| Compound | Symmetry | Method | C11 [GPa] | C12 [GPa] | C13 [GPa] | C33 [GPa] | C44 [GPa] | C14 [GPa] |
|---|---|---|---|---|---|---|---|---|
| ScP₂S₆ | R3 | r2SCAN+rVV10 | 56.8 | 23.7 | 5.2 | 32.2 | 5.4 | -1.0 |